First-principles data

Q: What does DFT-PBEsol give for KLaTi2O6 (P4/mmm)?
A: The crystallographic density Dx is 5.208 g cm⁻³, the mean NN distance is 2.092 Å, the lattice parameter a is 3.887 Å, the unit-cell parameter c is 7.804 Å and the mean bond length at the Ti site for 6-fold coordination is 1.954 Å.

Q: What does HSE06@PBE give for a sheet of PtO2 (two layers, turned 180°, O over a deeper O)?
A: The computed smallest direct gap is 3.582 eV.

Task: estimate the DFT-HSE06 result for a 2D form of ZrS2 (two layers, parallel, S over S).
Answer: computed smallest direct gap 2.526 eV

Task: estimate the PBE+D3 result for K2TlInO2Se2 (Pmm2, #25) (2 + 2 superlattice).
Answer: density of states within about 0.4 eV of the Fermi energy 0.218 states/eV per atom